Simulation summary

Crystal & System & Functional & Remark & Gibbs free energy of reaction at 25 °C with each gas at 1 bar [eV] & Gibbs free energy of reaction at 400 °C with each gas at 1 bar [eV] & Gibbs free energy of reaction at 900 °C with each gas at 1 bar [eV] \\
\hline
GeSe$_2$ with an amorphous structure & reaction Se-Se + HBr → Se-Br + H-Se of one molecule with one Se-Se bond, at one 2.36 Å bond picked as typical, with the attacked Se bonded to 1 Ge and 1 Se, and the leaving Se to 1 Se and 1 Ge at an angle of 101° to the bond & r2SCAN+rVV10 & this method missed its lab check on reaction energies; a learned potential made the glass & 0.80 & 1.35 & 2.04 \\